First-principles data

We ran r2SCAN ΔSCF on r2SCAN+rVV10 geometries on a C atom (in a molecule with no bond to the surface; bonded to 3 H and C; one of 2 alike) of intact adsorbed iPrOH on α-cristobalite SiO2(101) with OSiMe3 and OH coverages of 2.4 and 2.4 nm⁻² (at a coverage of 0.61/nm²) (remark: not checked against measurements; one of several forms of this termination) and found that its core-level C 1s binding-energy shift (relative to C bonded to 3 H and C in gaseous iPrOH) is -1.04 eV, its initial-state part of the C 1s shift (relative to C bonded to 3 H and C in gaseous iPrOH) is -0.09 eV and its final-state (screening) part of the C 1s shift (relative to C bonded to 3 H and C in gaseous iPrOH) is -0.95 eV.